Computed values

crystal  space group  theory  average volume per atom [A^3/atom]
KNiP3  I-4m2  PBEsol  19.2
Cd7Se6Br2  P-4m2  r²SCAN+D4  29.5
SrCdAsH  P4/nmm  r²SCAN  20.9
BiBrF2  P2_1/m  r²SCAN+rVV10  21.2